DFT results

DFT-r2SCAN run on PdAg4Cd2In2 [Fmmm] finished: solar-weighted absorptance of a planar surface = 22 %, plasmonic quality factor −ε1/ε2 at 633 nm = 1.18, reflectance (633 nm) = 74 %, T_vis (daylight, 10 nm thick film) = 31 %, ΔR between polarizations at 633 nm = 11 points, mean imaginary relative permittivity ε″ due to interband transitions in the 800–2500 nm range = 26.4
DFT-r2SCAN run on WBeP2 [R3m] finished: crystallographic density Dx = 7.16 g/cc, energy above the convex hull of competing phases = 160 meV per atom, cohesion energy = 4.87 eV per atom
DFT-r2SCAN run on Hf3GeO8 [P1] finished: crystallographic density Dx = 9.17 g/cc, energy above the convex hull of competing phases = 53 meV per atom, cohesion energy = 7.07 eV per atom
DFT-PBEsol run on BaAu2H2 [R3m] finished: magnetic moment = 0.00 Bohr magnetons per atom